trigonal LiYbAlF6 (lithium ytterbium aluminum fluoride) in P-31c was studied in r2SCAN, where its elastic constant (C11) equals 120 GPa, its elastic constant (C12) equals 46.0 GPa, its elastic constant (C13) equals 56.2 GPa, its elastic constant (C33) equals 110 GPa, its elastic constant (C44) equals 54.8 GPa and its elastic constant (C15) equals 22.1 GPa. triclinic C9H16B10O in P-1 was studied in r2SCAN+rVV10, where its electron density of states mass equals 7.7 m_e, its effective density of conduction states at 300 K equals 5.3e+20 per cm³, its distance to the next conduction band equals 0.03 eV, its hole mass equals 6.8 m_e, its hole density of states mass equals 8.2 m_e and its effective density of valence states at 300 K equals 5.9e+20 per cm³. Tb3Mn2C6 in P63/m was studied in r2SCAN, where its shear modulus equals 66.0 GPa, its Young's modulus equals 171 GPa, its Poisson ratio equals 0.30, its density equals 7.68 g/cm³, its hydrostatic bulk modulus equals 142 GPa and its universal anisotropy index equals 0.58. triclinic BaAsF5 in P-1 was studied in r2SCAN, where its volume equals 15.9 Å³ per atom.